Calculated properties

HSE06 on r²SCAN geometries predicts that an O atom (bonded to 2 Ga and 1 Zn; 3.85 Å from the defect) at an O vacancy holding one H (charge +1; as H on metal; the missing O was bonded to 3 Ga; nearest metals Ga at 1.8 Å, Ga at 1.8 Å, Ga at 3.3 Å, Ga at 3.4 Å and Ga at 3.4 Å) in amorphous In-Ga-Zn-O (In:Ga:Zn = 1:3:2) (remark: such values missed their lab check; a learned potential made the glass) has a nuclear quadrupole coupling constant C_Q of ¹⁷O of 5.61 MHz.
r²SCAN predicts that a Hf dopant on a Ta site (HfTa) in tantalum diboride [P6/mmm, hexagonal] (remark: not checked against measurements; the ideal crystal is unstable in this method) has a solution energy of Hf relative to bulk Hf and bulk Ta of -1.23 eV.
r²SCAN+rVV10 predicts that the band of the O-H stretch of OH bonded to Si (one mode per cell) at the reacting site before the step Hf-O-H* + ZrCl4 → Hf-O-ZrCl3* + HCl (earlier: HfCl4 binds at O-H and loses Cl as HCl, then H2O replaces the grafted group's Cl with OH, releasing HCl (three times)) on α-cristobalite SiO₂(101) slab bearing 4.9 single silanols (≡Si-OH) per square nanometer of surface (1.6 nm² cell) (remark: such values missed their lab check in r2SCAN+rVV10) has a harm. freq. of 3795 cm⁻¹, an anharmonic wavenumber estimated from a Morse potential of 3608 cm⁻¹ and a harmonic vibrational frequency upon H-to-D isotopic substitution of 2763 cm⁻¹.
PW6B95-D3(BJ)//ωB97X-D3(BJ) gives the gas-phase formation of Ta(NH₂)₂F₃ and HF from Ta(NH₂)F₄ and NH₃ by protonolysis (remark: the same calculation in ωB97M-V missed its lab check on transition metals' reaction enthalpies) an enthalpy change of the reaction at 298 K of 75.0 kJ mol⁻¹.
r²SCAN+rVV10 gives polar orthorhombic (Pca21) Hf₀.₇₅Zr₀.₂₅O₂ with Ge on 6.25% of the cation sites (stress-free, one quasi-random Hf23Zr7Ge2O64 cell) a crystallographic density of 9.229 g cm⁻³ and an effective polar optical phonon frequency of 296 cm⁻¹.
r²SCAN predicts that an O atom (bonded to 3 Ga; 3.96 Å from the defect) at interstitial H (charge +1; as a hydroxyl; nearest metals Ga at 2.4 Å, Ga at 2.4 Å, Ga at 2.5 Å, Ga at 2.5 Å and Ga at 2.6 Å) in amorphous Ga₂O₃ (a-Ga₂O₃) (remark: not checked against measurements; a learned potential made the glass; without the cell's charged background, about 0.2 eV higher per unit of positive charge; with the core hole its sign may differ) has an initial-state ΔBE(O 1s) vs. the O mean in the defect-free film of 0.21 eV and a ΔEB(O 1s, initial state) with respect to the same site in the defect-free cell of 0.16 eV.
PBE0-D3(BJ)/SMD//B3LYP-D4 predicts that the acid hydrolysis reaction of SiF₃-OHf(OH)₃ with H₃O⁺ (aqueous Si–O cleavage, Hf silicate cluster model) (3 further explicit waters, etchant at 1 mol/L, associative path) (remark: this method missed its lab check; the metal has fewer neighbors than in many solids, so may react far more easily than its film; the metal may hold too few waters; forms with a further bridge, which can be much lower, were left out) has a Gibbs free energy barrier at 25 °C (largest rise from the reactants or any preceding minimum) of 47.4 kJ mol⁻¹ and a log₁₀(k_TST/s⁻¹) per bond (25 °C, [etchant] = 1 M) of 4.5.
r²SCAN+rVV10 gives 4-layer GaSe in the AbbA-BaaB-AccA-CaaC stacking order (sites lettered from the bottom, anions in capitals) (remark: not checked against measurements) a layer 1 character of the conduction-band minimum (bottom layer = 1) of 20 %, a layer 2 character of the conduction-band minimum (bottom layer = 1) of 32 %, a layer 3 character of the conduction-band minimum (bottom layer = 1) of 30 % and a layer 4 character of the conduction-band minimum (bottom layer = 1) of 18 %.
PBEsol on r²SCAN geometries gives Zn diffusion by exchange with a vacancy in tantalum mononitride [P6̄2m, hexagonal] (on Ta's site, paired with a vacancy of Ta) (remark: not checked against measurements; activation energies built on it missed their lab check) an in-plane migration barrier, (001) plane of 4.22 eV, an upper bound on the 3D migration barrier of 4.99 eV and a highest saddle-point energy for solute jumps, relative to the most stable solute–vacancy pair of 4.22 eV.
r²SCAN predicts that (111) cleavage with H occupying interstitial sites on the fracture plane in metallic rhodium [Fm3̄m, cubic] (31.98 H per nm² or 2 per primitive cell of the plane, neutral cell, cut between atomic planes 2.19 Å apart) (remark: not checked against measurements; the guests' form in the crystal is probably only metastable) has a change in rigid work of separation per H atom relative to the pure crystal of -0.37 eV, a maximum traction under rigid separation of 21.8 GPa and a relative change in peak traction with respect to the pure crystal of -36.6 %.
r²SCAN+rVV10 gives a shorted capacitor of tetragonal (P4mm) PbTiO3 (001) between NbO2-ended SrNbO3(001) electrodes (17 cation planes thick, ending in PbO, cubic perovskite SrNbO3 strained to fit the film, started as one domain, polarity named as it started) (remark: not checked against measurements; the film split into two opposed domains, so its polarization and field are only means; the relaxation didn't fully converge) a relative change in out-of-plane lattice spacing from bulk to film center at the same in-plane lattice of -4.3 %.
optB86b-vdW on r²SCAN geometries predicts that solute Sc atoms in iridium dioxide [P4₂/mnm, tetragonal] (rich limits set by the pure elements or spontaneous vacancies, ignoring other compounds) (remark: the same calculation in r2SCAN missed its lab check) has an activation energy for Ir-vacancy-mediated diffusion at equilibrium under Ir-rich conditions, referenced to the most stable site of 7.53 eV and a Q (V_Ir mechanism, equilibrium, O-rich, from the most stable site) of 4.69 eV.
HSE gives Al on Zr's site next to Cl on O's site in monoclinic ZrO2 [P21/c] (charge +1, spin 1/2, on the O site with 3 Zr at a mean 2.09 Å, about C1 symmetry, nucleus: O with 3 Zr at 2.06 to 2.15 Å, 2.73 Å from the atom with the most spin) (remark: this charge is never the stable one) an isotropic part of the ¹⁷O hyperfine tensor of -2.88 MHz, an anisotropic part b of the ¹⁷O hyperfine interaction (A∥ = a_iso + 2b) of -3.71 MHz, a ¹⁷O NQCC of -0.57 MHz, an asymmetry parameter η of 0.82, a local spin population from Voronoi analysis of 0.019 electrons and a PAW-sphere s spin population of the atom of 0.001 electrons.
rev-vdW-DF2 predicts that the reaction HfCp2Cl2* → Hf(cyclo[CCHCHCHCH])CpCl2* + H* on Hf/N-terminated HfN(100) (remark: this method missed its lab check; the barrier may be too low, as DFT didn't follow the whole path) has an Ea from the adsorbed reactant of 0.33 eV and a saddle-point energy with respect to the gaseous reactant of -1.43 eV.
HSE gives an adatom of Ni on the Se face on free-standing monolayer WSSe (Janus 2H) (remark: such values missed their lab check) a (0/+1) level relative to the valence band maximum of 0.65 eV, a (0/+1) level's depth below the conduction band minimum of 1.59 eV, a (+1/0) transition level referenced to vacuum of -5.16 eV, a (-1/0) level relative to the valence band maximum of 2.57 eV, a (-1/0) level's depth below the conduction band minimum of -0.34 eV and a (0/-1) transition level referenced to vacuum of -3.24 eV.
r²SCAN+rVV10 predicts that zinc blende GaN with Be on 4.17% of the cation sites and Zr on 4.17% of the cation sites (stress-free, one quasi-random Ga44Be2Zr2N48 cell) (remark: not checked against measurements) has a lattice parameter a of 4.492 Å.